Calculated properties

C6H6N2O (P21/c) was studied in r2SCAN+rVV10, where its mean Bader charge (C) equals 0.43 e, its mean Bader charge (H) equals 0.22 e, its mean Bader charge (O) equals -1.27 e and its mean Bader charge (N) equals -1.32 e.
Within r²SCAN, Sc2Co5Zn5 (Pmmm) is found to have a mean Bader charge (Sc) of 1.60 e, a mean Bader charge (Co) of -0.37 e and a mean Bader charge (Zn) of -0.27 e.
LuCuO3 (Pnma) was studied in r²SCAN, where its mean Bader charge (Lu) equals 2.23 e, its mean Bader charge (Cu) equals 1.30 e and its mean Bader charge (O) equals -1.18 e.
Within r²SCAN, Sc2Cr3Ge4 (P2_1/c) is found to have a mean Bader charge (Sc) of 1.52 e, a mean Bader charge (Cr) of 0.65 e and a mean Bader charge (Ge) of -1.25 e.
Within r²SCAN, Fe5Ga2Al (I4/mmm) is found to have a mean Bader charge (Fe) of -0.23 e, a mean Bader charge (Ga) of -0.14 e and a mean Bader charge (Al) of 1.43 e.
Within r2SCAN+rVV10, Y5BiSe5 (C2/m) is found to have a mean Bader charge (Y) of 1.80 e, a mean Bader charge (Bi) of -1.77 e and a mean Bader charge (Se) of -1.45 e.
Within r²SCAN, ordered ScGa2.5Al0.5 (Pbam) is found to have a mean Bader charge (Sc) of 1.38 e, a mean Bader charge (Ga) of -0.61 e and a mean Bader charge (Al) of 0.32 e.
Within r²SCAN, Na2Pd3In (R-3m) is found to have a mean Bader charge (Na) of 0.80 e, a mean Bader charge (Pd) of -0.64 e and a mean Bader charge (In) of 0.33 e.
AgSn2Sb3 (Cc) was studied in r2SCAN+rVV10, where its mean Bader charge (Ag) equals -0.13 e, its mean Bader charge (Sn) equals 0.35 e and its mean Bader charge (Sb) equals -0.19 e.
RbCuPdS5 (P21/m) was studied in r²SCAN, where its mean Bader charge (Rb) equals 0.83 e, its mean Bader charge (Cu) equals 0.55 e, its mean Bader charge (Pd) equals 0.30 e and its mean Bader charge (S) equals -0.34 e.
Sr4Ag3Au (Pmm2) was studied in r²SCAN, where its mean Bader charge (Sr) equals 1.30 e, its mean Bader charge (Ag) equals -1.23 e and its mean Bader charge (Au) equals -1.52 e.
Zr3AgO (Pm-3m) was studied in r²SCAN, where its mean Bader charge (Zr) equals 1.10 e, its mean Bader charge (Ag) equals -1.69 e and its mean Bader charge (O) equals -1.60 e.